DFT results

Formula & Symmetry & System & Functional & Remark & Result \\
\hline
wurtzite GaN alloyed with Ca and Hf at 4.17% and 4.17% of the cation sites, respectively & - & zero stress, one Ga44Ca2Hf2N48 special quasirandom structure (SQS) & r2SCAN+rVV10 & - & effective coordination number around Ga 4.0; average bond length lav of Ga 1.950 angstrom; effective coordination number around Ca 4.0; average bond length lav of Ca 2.243 angstrom; effective coordination number around Hf 4.0; average bond length lav of Hf 2.039 angstrom \\
the gas-phase ion-pair formation e⁻ + MoO2I2 → MoOI2⁺ + O⁻ + e⁻ & - & - & ωB97M-V//ωB97X-D3(BJ) & not checked against measurements & thermodynamic energy threshold E_thr at 0 K 13.05 eV \\
RP Sr3Hf2O7 & - & (001) film at 0% biaxial strain, space group Cmc21, the ideal Ruddlesden-Popper cell's axes a ≤ b, single domain at 0 K and fixed strain & r2SCAN+rVV10 with PBEsol's Born charges and ε∞ & not checked against measurements & orientationally averaged static dielectric constant 23.8; static dielectric constant perpendicular to the film 16.7; total (electronic + ionic) dielectric constant along a 27.3; static κ along the b axis 27.3; static relative permittivity along the c axis 16.7 \\
dissociation of gas-phase CHF2CF2CH2F⁺ into CHF2CFCH2F⁺ and F & - & parent molecule: 1,1,2,2,3-pentafluoropropane & ωB97M-V//ωB97X-D3(BJ) & not checked against measurements & ΔE of dissociation at 0 K 2.45 eV \\
HfO2 with the monoclinic P21/c structure, Sr acceptors on 3.12% of the cation sublattice, O-site vacancies (1.56%) providing charge compensation & - & Hf31SrO63 SQS supercell, one configuration, matched to the polar phase's (001) plane at -3% biaxial strain, own lowest-energy orientation & DFT-PBEsol & not checked against measurements & average low-frequency dielectric constant at constant strain 17.4; ε⊥ at constant strain (long axis ∥ film normal, twofold axis in the film plane) 15.2; ⟨ε∞⟩ 4.97; lowest principal static κ at fixed strain 14.8; median principal value of the static relative permittivity tensor, constant strain 18.2; ε_max^S (static, largest principal value) 19.1 \\
reaction Rh(Me-amd)(CO)* → Rh(Me-amd)* + CO* on Al/Rh-terminated RhAl(110) & - & Me-amd: N,N'-dimethylacetamidinate & rev-vdW-DF2 & - & r(Rh···C) of the scissile bond in the transition structure 2.63 angstrom; magnitude of the imaginary vibrational wavenumber at the saddle point, slab kept rigid 121 1/cm; Bader charge on the adsorbate in the transition state (net) -1.66 e; ZPE correction to the forward barrier -0.05 eV \\
amorphous In-Ga-Zn oxide (In:Ga:Zn = 2:1:2) & - & Ga atom (bonded to 4 O at 1.82 to 1.88 Å), defect-free, quenched sample 4 & LAK on r2SCAN geometries & such values missed their lab check; a learned potential made the glass; the sign means little, as η is near 1 & C_Q(⁷¹Ga) -12.4 MHz \\
NH2/NH-terminated amorphous Si3N4 (4.3 NH2/nm², 4.3 NH/nm²) & - & reaction N-H* + Hf(OtBu)4 → N-Hf(OtBu)3* + tBuOH (Hf(OtBu)4 = tetrakis(tert-butoxo)hafnium) at a full inhibitor layer of acetylacetone (enol) (bound by Hacac + NH2* → C5H7O2* + NH3; 3.4 per nm²), less one molecule per cell,, surface cell area 1.16 nm², p = 10 Pa & transition-state theory on rev-vdW-DF2//r2SCAN+rVV10 & not checked against measurements; a higher saddle may lie on the way; crowded by its periodic images; its edge-sharing tetrahedra may be unusually reactive; one patch of a glass that a learned potential made; the slab has a lower form; with estimated vibrations & activation energy for reaction out of the adsorbed state from the Arrhenius equation at 250 °C 4.15 eV; log10 of the rate constant from the adsorbed state in s⁻¹ at 250 °C -26.9 \\
reaction H2* + O* → OH* + H* on Mo(111) & - & - & harmonic transition-state theory on r2SCAN+rVV10//rev-vdW-DF2 & the same calculation in rev-vdW-DF2 missed its lab check on barriers & log10 of the forward rate coefficient in s⁻¹ per surface site at 200 °C, for unit coverages of the reactants 7.7; log10 of the forward rate coefficient in s⁻¹ per surface site at 300 °C, for unit coverages of the reactants 8.6; log10 of the forward rate coefficient in s⁻¹ per surface site at 400 °C, for unit coverages of the reactants 9.1; log10 of the backward rate constant in site⁻¹ s⁻¹ at 300 °C and unit coverages 5.7 \\
unsupported orthorhombic TiO2(100) film (α-PbO2 type, Pbcn, 10 cation layers) & - & clean slab, indexed to a 4.5 × 5.5 × 4.9 Å bulk cell & one-shot HSE06 on r2SCAN+rVV10 orbitals and geometries & not checked against measurements & γ_surf (mean of both faces) 1.3 J/m2 \\
the gas-phase reaction HfI4 + B(OH)(OSiH3)2 → Hf(OB(OSiH3)2)I3 + HI & - & second reactant: a molecular model of boron's hydroxyl; surface modeled: silica & PBE0-D3(BJ)//ωB97X-D3(BJ) & not checked against measurements; the new group bends back onto the metal, which a surface may not allow & 298 K reaction enthalpy -5.0 kJ/mol \\
a-Ga-Zn-O (cation ratio Ga:Zn = 1:5) & - & O atom (bonded to 4 Zn; 3.08 Å from the defect) at an O vacancy holding one H (charge +1; as H on metal; the missing O was bonded to 4 Zn; nearest metals Zn at 1.7 Å, Zn at 2.1 Å, Zn at 2.8 Å, Zn at 3.2 Å and Zn at 3.6 Å) & HSE06 on r2SCAN geometries & such values missed their lab check; a learned potential made the glass; includes a lasting rearrangement of the glass & ¹⁷O C_Q -1.54 MHz \\
gadolinium- and titanium-doped Pca2_1 ZrO2 with the two dopants on 6.25% and 3.12% of the cation sites respectively and 1.56% of the O sites vacant for charge compensation & - & at zero stress, single quasirandom Zr29Gd2TiO63 supercell without domain walls, tensor axes: 1 long axis, 3 along P (P = 0 in fluorite) & DFT (LDA) & not checked against measurements; uncertain, as one strain is very soft & piezo coefficient d33 -3.0 pm/V; piezo coefficient d31 0.7 pm/V; piezo coefficient d32 -3.0 pm/V; piezo coefficient d15 -0.6 pm/V; piezo coefficient d24 11.4 pm/V \\
gas-phase reaction MoCp(CO)2(NO) → MoCp(CO)(NO) + CO & - & - & r2SCAN+rVV10//PBE0-D3(BJ) & the same calculation in ωB97M-V missed its lab check; a ground state's spin is unsure & ΔH_298K of reaction 239.8 kJ/mol \\
Ga dangling bond back-bonded to three N atoms near the Al2O3/Al0.25Ga0.75N(0001) interface & - & 0.9 Å into the Al0.25Ga0.75N from interface 1, the Ga face, (0001), of Al0.25Ga0.75N against Al2O3, total charge 0, reaction: Ga• + H2 → Ga-H + H & LC-ωPBE & one path at one site in one model; not checked against measurements & energy barrier from the initial state to the transition state 0.58 eV \\
cubic scandium trialuminide & Pm-3m & free-standing [100] NW (diameter 0.8 nm), 12 atoms/cell, cell formula Al9Sc3 & PBEsol on rescaled r2SCAN geometries & this method missed its lab check on elements' work functions & Φ 3.81 eV \\